Simulation summary

- Na3RuH7 (P42/mnm): DFT-r2SCAN highest lattice vibrational frequency 2084 cm^-1, DOS-weighted average phonon frequency ωav 737 cm^-1, TD derived from the average phonon frequency 1414 K, largest gap in the vibrational density of states (VDOS) 365 cm^-1, energy of zero-point lattice vibrations 137.1 meV per atom, specific isochoric heat capacity cv at T = 298 K 0.825 kJ/(kg K)
- half-Heusler TiPtGe: DFT-r2SCAN highest lattice vibrational frequency 303 cm^-1, ωLO,max at Γ 272 cm^-1, DOS-weighted average phonon frequency ωav 190 cm^-1, TD derived from the average phonon frequency 365 K, largest gap in the vibrational density of states (VDOS) 39 cm^-1, energy of zero-point lattice vibrations 35.4 meV per atom